Calculated properties

AlMe3 adsorbed on bare WC(0001), ending in W, molecular adsorbate, areal density 1.14 nm⁻² by r2SCAN+rVV10 (remark: at best metastable, as a reacted form is lower in r2SCAN+rVV10) => shortest Al_ads–W_surf bond distance 2.72 Å, shortest C_ads–W_surf bond distance 2.60 Å, shortest H_ads–W_surf bond distance 2.23 Å, largest change in d(Al–C) from the free to the adsorbed molecule 0.047 Å, largest change in d(C–H) from the free to the adsorbed molecule 0.021 Å